First-principles data

| Formula | Symmetry | Theory | Mixing enthalpy with respect to P-4m2 Ba2Ag4BiAs3 and P-4m2 Ba2Ag4SnAs3 [meV per atom] |
|---|---|---|---|
| BiSnAg8Ba4As6 | I-42m, No. 121 | r²SCAN | 1.943 |